Simulation summary

WC predicts that ordered Hf0.25Zr0.25Ti0.5O2 in Pm (+3% strain applied along the [010] axis) has an average electron effective mass of 1.32 m_e.

GGA-PBE predicts that Y2PtZn in P4/mmm ((001) plane strained biaxially by +1%) has a lattice constant a of 3.589 Å, a unit-cell parameter c of 6.953 Å, a density of 8.125 g/cc, a mean nearest-neighbour distance of 3.056 Å, a distance from zinc to the closest atom in its first coordination shell of 3.118 Å and a longest center-to-vertex distance in the Zn coordination polyhedron of 3.118 Å.